Calculated properties

compound & case & theory & average QTAIM atomic charge of Y [e] & average QTAIM atomic charge of Hf [e] & average QTAIM atomic charge of V [e] & average QTAIM atomic charge of O [e] \\
\hline
Pbcn-phase HfO$_{2}$ with Y and V substituting 3.12% and 3.12% of the cations, respectively & fully relaxed, single Hf$_{30}$YVO$_{64}$ SQS & r2SCAN+rVV10 & 2.26 & 2.74 & 2.39 & -1.36 \\